First-principles data

[HSE] FeTiO₃ in Cc, monoclinic: ion-clamped dielectric constant = 5.59, n = 2.36, optical anisotropy Δn = 0.194, reflectivity below the band gap = 0.164, α_el = 7.60 Å³ per formula unit [measured: FeTiO3 (ilmenite, R-3): refractive index 2.7 (at 589 nm, in the basal plane)]